Compound, Space group, System, Functional, Remark, Result
CoPdSi4, R-3m, -, r2SCAN+rVV10, -, electronic density of states near the Fermi level (within about 0.2 eV) 0.171 states/eV per atom
CdGeTeO6, P-31m, -, MS0, doubtful: it includes the strain energy of another functional's geometry, total energy with respect to the P312-ordered phase 217.2 meV atom⁻¹
RuAl3, P63/mmc, -, PBEsol+DMFT, -, max. long-lived d moment (PM state) 0.026 Bohr magnetons; instantaneous d-shell moment (maximum over sites) 1.356 Bohr magnetons; effective mass enhancement 1.053
La6InSn2, P-62m, -, PET-OMat-S (machine-learned potential), -, Voigt–Reuss–Hill shear modulus 11.72 GPa; E_Hill 31.84 GPa; stiffness matrix element C11 55.03 GPa; stiffness matrix element C12 33.46 GPa; stiffness matrix element C13 33.50 GPa; stiffness matrix element C33 37.50 GPa
Co4PtNi4, I4/mmm, -, MACE-MPA-0 (machine-learned potential), -, E_f -0.04 eV atom⁻¹
LuScO3, R3c, -, MACE-MPA-0 (machine-learned potential), -, E_f -3.75 eV atom⁻¹
Fe3PtNi4, Pmmm, +1% uniaxial strain along [100], DFT (r2SCAN), -, electronic density of states near the Fermi level (within about 0.2 eV) 0.675 states/eV per atom; spin polarization near E_F -56.85 %; highest spin magnetic moment among all atomic sites 3.144 Bohr magnetons
ZnGa2GeO6, R3, -, hybrid DFT (HSE06), -, atomic volume 9.8 Å3/atom